{"compound": "Ru(0001), with a quarter layer of O in hcp hollows (2×2)", "system": "surface Ru atom (bonded to H and 9 Ru; 1.2 Å below the adsorbate-free surface's top heavy atom; one of 2 alike) beside intact adsorbed ZrCp(NMe2)3, coverage 0.99 per nm²", "method": "PBEsol ΔSCF on r²SCAN+rVV10 geometries", "remark": "its lab check passed, but had no case like this", "Ru 3d5/2 core-level binding energy relative to E_F (calibrated against one experimental peak) [eV]": 279.60, "Ru 3d5/2 BE shift from the substrate signal [eV]": -0.39}